Calculated properties

Formula, Symmetry, Theory, Result
monoclinic BiCoO5P, P21/c, r2SCAN+U, 3p-projected electron count per P site in the occupied bands 1.0; mean energy of the filled phosphorus 3p states measured from the valence band edge -5.78 eV; 2p-projected electron count per O site in the occupied bands 5.1; mean energy of the filled oxygen 2p states measured from the valence band edge -3.40 eV
monoclinic C16H8O8Th, C2/c, r2SCAN+rVV10, 2p-projected electron count per C site in the occupied bands 2.6; mean energy of the filled carbon 2p states measured from the valence band edge -4.33 eV; 2p-projected electron count per O site in the occupied bands 4.6; mean energy of the filled oxygen 2p states measured from the valence band edge -2.98 eV